cubic scandium trialuminide (Al3Sc) in No. 221, vacancy-mediated migration of Fe, Al-substitutional, in a pair with V_Al, rich limits at Δμ_i = 0 or zero vacancy formation energy, whichever is reached first, without other compounds; PBEsol on r2SCAN geometries (remark: the same calculation in r2SCAN missed its lab check; diffusion in real samples may be far faster); diffusion activation energy at the equilibrium vacancy concentration under Al-rich conditions: 3.23 eV; diffusion activation energy at the equilibrium vacancy concentration under Sc-rich conditions: 2.60 eV
hexagonal niobium(III) nitride (NbN) in No. 187, vacancy-mediated migration of Al, N-substitutional, in a pair with V_N, rich limits at Δμ_i = 0 or zero vacancy formation energy, whichever is reached first, without other compounds; optB86b-vdW on r2SCAN geometries (remark: the same calculation in r2SCAN missed its lab check; an upper bound; diffusion in real samples may be far faster); diffusion activation energy at the equilibrium vacancy concentration under Nb-rich conditions: 4.62 eV; diffusion activation energy at the equilibrium vacancy concentration under N-rich conditions: 7.29 eV
orthorhombic nickel monosilicide (NiSi) in No. 62, v_Si migration, host-atom diffusion, axes with c > a > b, element-rich limits at μ_i = μ_i(pure element) or where a vacancy formation energy reaches zero, other compounds neglected; RPBE on r2SCAN geometries (remark: the same calculation in r2SCAN missed its lab check; diffusion in real samples may be far faster); diffusion activation energy at the equilibrium vacancy concentration under Ni-rich conditions: 1.82 eV; diffusion activation energy at the equilibrium vacancy concentration under Si-rich conditions: 2.74 eV
cubic nickel monoaluminide (NiAl) in No. 221, vacancy-mediated migration of Mo, Ni-substitutional, in a pair with V_Ni, rich limits at Δμ_i = 0 or zero vacancy formation energy, whichever is reached first, without other compounds; optB86b-vdW on r2SCAN geometries (remark: the same calculation in r2SCAN missed its lab check; an upper bound; diffusion in real samples may be far faster); diffusion activation energy at the equilibrium vacancy concentration under Ni-rich conditions: 3.46 eV; diffusion activation energy at the equilibrium vacancy concentration under Al-rich conditions: 2.40 eV
cubic hafnium(III) nitride (HfN) in No. 225, vacancy-mediated migration of Co, N-substitutional, in a pair with V_N, rich limits at Δμ_i = 0 or zero vacancy formation energy, whichever is reached first, without other compounds; DFT-r2SCAN (remark: this method missed its lab check; diffusion in real samples may be far faster); diffusion activation energy at the equilibrium vacancy concentration under Hf-rich conditions: 2.96 eV; diffusion activation energy at the equilibrium vacancy concentration under N-rich conditions: 3.84 eV
cubic copper (Cu) in No. 225, vacancy-mediated migration of Ni, substitutional on the Cu site, paired with V_Cu; PBEsol on r2SCAN geometries (remark: the same calculation in r2SCAN missed its lab check on differences between solutes); activation energy of diffusion with equilibrium vacancies: 2.43 eV; diffusion activation energy at constant vacancy concentration: 1.18 eV
MoSi2 in I4/mmm, Ni migration by the vacancy mechanism, on Si's site, paired with a vacancy of Si, rich limits set by the pure elements or spontaneous vacancies, ignoring other compounds; RPBE on r2SCAN geometries (remark: the same calculation in r2SCAN missed its lab check; may not be converged with the cell's size; diffusion in real samples may be far faster); diffusion activation energy at the equilibrium vacancy concentration under Mo-rich conditions: 2.21 eV; diffusion activation energy at the equilibrium vacancy concentration under Si-rich conditions: 2.90 eV
RuAl in Pm-3m, Cu migration by the vacancy mechanism, on Al's site, paired with a vacancy of Al, rich limits set by the pure elements or spontaneous vacancies, ignoring other compounds; DFT-r2SCAN (remark: this method missed its lab check; a structure wasn't relaxed in its final electronic state; an upper bound; the vacancy wasn't relaxed in its final electronic state; diffusion in real samples may be far faster); diffusion activation energy at the equilibrium vacancy concentration under Ru-rich conditions: 5.58 eV; diffusion activation energy at the equilibrium vacancy concentration under Al-rich conditions: 7.01 eV
hexagonal Ti2AlC in No. 194, vacancy-mediated migration of Mo, substitutional on the Al site, paired with V_Al; optB86b-vdW on r2SCAN geometries (remark: the same calculation in r2SCAN missed its lab check; an upper bound; diffusion in real samples may be far faster); equilibrium-vacancy diffusion activation energy with μ_Al set to bulk Al: 3.70 eV
TiSi2 in Fddd, Rh migration by the vacancy mechanism, on Ti's site, paired with a vacancy of Ti, axes a < b < c, rich limits set by the pure elements or spontaneous vacancies, ignoring other compounds; optB86b-vdW on r2SCAN geometries (remark: the same calculation in r2SCAN missed its lab check; an upper bound; diffusion in real samples may be far faster); diffusion activation energy at the equilibrium vacancy concentration under Ti-rich conditions: 7.44 eV; diffusion activation energy at the equilibrium vacancy concentration under Si-rich conditions: 5.79 eV
cubic cobalt disilicide (CoSi2) in No. 225, vacancy-mediated migration of Na, Si-substitutional, in a pair with V_Si, rich limits at Δμ_i = 0 or zero vacancy formation energy, whichever is reached first, without other compounds; DFT-r2SCAN (remark: this method missed its lab check; diffusion in real samples may be far faster); diffusion activation energy at the equilibrium vacancy concentration under Co-rich conditions: 2.46 eV; diffusion activation energy at the equilibrium vacancy concentration under Si-rich conditions: 3.07 eV
trigonal tungsten hemicarbide (W2C) in No. 162, vacancy-mediated migration of Al, W-substitutional, in a pair with V_W, rich limits at Δμ_i = 0 or zero vacancy formation energy, whichever is reached first, without other compounds; RPBE on r2SCAN geometries (remark: the same calculation in r2SCAN missed its lab check; diffusion in real samples may be far faster); diffusion activation energy at the equilibrium vacancy concentration under W-rich conditions: 4.00 eV; diffusion activation energy at the equilibrium vacancy concentration under C-rich conditions: 3.95 eV
WSi2 in I4/mmm, Mo migration by the vacancy mechanism, on W's site, paired with a vacancy of W, rich limits set by the pure elements or spontaneous vacancies, ignoring other compounds; optB86b-vdW on r2SCAN geometries (remark: the same calculation in r2SCAN missed its lab check; may not be converged with the cell's size; a structure wasn't relaxed in its final electronic state; an upper bound; diffusion in real samples may be far faster); diffusion activation energy at the equilibrium vacancy concentration under W-rich conditions: 9.57 eV; diffusion activation energy at the equilibrium vacancy concentration under Si-rich conditions: 8.65 eV
Ti5Si3 in P63/mcm, Mo migration by the vacancy mechanism, on Ti's site, paired with a vacancy of Ti, rich limits set by the pure elements or spontaneous vacancies, ignoring other compounds; PBEsol on r2SCAN geometries (remark: the same calculation in r2SCAN missed its lab check; a lower path may be missing; diffusion in real samples may be far faster); diffusion activation energy at the equilibrium vacancy concentration under Ti-rich conditions: 6.06 eV; diffusion activation energy at the equilibrium vacancy concentration under Si-rich conditions: 4.72 eV
tetragonal copper dialuminide (CuAl2) in No. 140, vacancy-mediated migration of Pd, Al-substitutional, in a pair with V_Al, rich limits at Δμ_i = 0 or zero vacancy formation energy, whichever is reached first, without other compounds; optB86b-vdW on r2SCAN geometries (remark: the same calculation in r2SCAN missed its lab check; diffusion in real samples may be far faster); diffusion activation energy at the equilibrium vacancy concentration under Cu-rich conditions: 1.75 eV; diffusion activation energy at the equilibrium vacancy concentration under Al-rich conditions: 1.99 eV
cubic titanium(III) nitride (TiN) in No. 225, vacancy-mediated migration of Si, Ti-substitutional, in a pair with V_Ti, rich limits at Δμ_i = 0 or zero vacancy formation energy, whichever is reached first, without other compounds; PBEsol on r2SCAN geometries (remark: the same calculation in r2SCAN missed its lab check; diffusion in real samples may be far faster); diffusion activation energy at the equilibrium vacancy concentration under Ti-rich conditions: 6.04 eV; diffusion activation energy at the equilibrium vacancy concentration under N-rich conditions: 3.50 eV